At the r2SCAN meta-GGA level, intermetallic Pd2RhSn (#123) shows a L* value of 82, an a* value of 1, a colour coordinate b* of 0.00 and a CIE 1976 a,b chroma of 2.
At the r2SCAN meta-GGA level, the titanium phosphide Ti5P3 (#193) shows a L* value of 79, an a* value of 0.00, a colour coordinate b* of 7 and a CIE 1976 a,b chroma of 7.
According to r2SCAN meta-GGA, intermetallic Ta3WRu2 (#74) has a L* value of 81, an a* value of 0.00, a colour coordinate b* of 0.00 and a CIE 1976 a,b chroma of 1.
At the r2SCAN meta-GGA level, intermetallic CaGa6Al2 (#71) shows a L* value of 87, an a* value of -1, a colour coordinate b* of -3 and a CIE 1976 a,b chroma of 3.
According to r2SCAN meta-GGA, ThAsSe (#129) has a L* value of 58, an a* value of 3, a colour coordinate b* of -9 and a CIE 1976 a,b chroma of 10.
According to r2SCAN meta-GGA, Lu2Mo2C3 (C2/m) has a L* value of 73, an a* value of -1, a colour coordinate b* of 3 and a CIE 1976 a,b chroma of 3.
According to r2SCAN meta-GGA, La3Cu4Ga7 (C2/m) has a L* value of 81, an a* value of 0.00, a colour coordinate b* of 3 and a CIE 1976 a,b chroma of 3.
According to r2SCAN meta-GGA, SrRh6As4 (P-6m2) has a L* value of 77, an a* value of -3, a colour coordinate b* of 0.00 and a CIE 1976 a,b chroma of 3.
According to r2SCAN meta-GGA, intermetallic ScMg4 (#87) has a L* value of 83, an a* value of 3, a colour coordinate b* of -6 and a CIE 1976 a,b chroma of 6.
At the r2SCAN meta-GGA level, the manganese ruthenium silicide Mn2RuSi (#216) shows a L* value of 76, an a* value of -1, a colour coordinate b* of -2 and a CIE 1976 a,b chroma of 2.
According to r2SCAN meta-GGA, intermetallic BaSr3Zn (#221) has a L* value of 79, an a* value of 1, a colour coordinate b* of 4 and a CIE 1976 a,b chroma of 4.
According to r2SCAN meta-GGA, the lanthanum hafnium boride LaHfB4 (#191) has a L* value of 76, an a* value of -3, a colour coordinate b* of 2 and a CIE 1976 a,b chroma of 4.
According to r2SCAN meta-GGA, YSc2AuC (P4/mmm) has a L* value of 71, an a* value of 2, a colour coordinate b* of -4 and a CIE 1976 a,b chroma of 4.
According to r2SCAN meta-GGA, intermetallic Pd2Cu5Zn (#55) has a L* value of 84, an a* value of 2, a colour coordinate b* of 7 and a CIE 1976 a,b chroma of 7.
At the r2SCAN meta-GGA level, intermetallic CaZn2 (#227) shows a L* value of 89, an a* value of 7, a colour coordinate b* of -1 and a CIE 1976 a,b chroma of 7.
At the r2SCAN meta-GGA level, Dy2MgGe2 (P4/mbm) shows a L* value of 75, an a* value of -2, a colour coordinate b* of 1 and a CIE 1976 a,b chroma of 2.
According to r2SCAN meta-GGA, the thulium ruthenium germanide Tm3Ru2Ge3 (#63) has a L* value of 72, an a* value of 1, a colour coordinate b* of 1 and a CIE 1976 a,b chroma of 1.
According to r2SCAN meta-GGA, the calcium palladium platinum silicide Ca2PdPt4Si3 (#115) has a L* value of 79, an a* value of 2, a colour coordinate b* of 8 and a CIE 1976 a,b chroma of 9.
According to r2SCAN meta-GGA, intermetallic ScHfIr6 (#123) has a L* value of 81, an a* value of -3, a colour coordinate b* of 13 and a CIE 1976 a,b chroma of 13.
According to r2SCAN meta-GGA, intermetallic ScHf3Al8 (#156) has a L* value of 80, an a* value of -1, a colour coordinate b* of 1 and a CIE 1976 a,b chroma of 2.
At the r2SCAN meta-GGA level, intermetallic Ho2In (#194) shows a L* value of 75, an a* value of 2, a colour coordinate b* of 5 and a CIE 1976 a,b chroma of 5.
According to r2SCAN meta-GGA, intermetallic La2RhPt9 (#65) has a L* value of 83, an a* value of -1, a colour coordinate b* of 3 and a CIE 1976 a,b chroma of 3.
According to r2SCAN meta-GGA, intermetallic YNiCuGa2 (#119) has a L* value of 76, an a* value of -1, a colour coordinate b* of 9 and a CIE 1976 a,b chroma of 9.
According to r2SCAN meta-GGA, Sr2Au2Zn (C2/m) has a L* value of 80, an a* value of 4, a colour coordinate b* of 2 and a CIE 1976 a,b chroma of 5.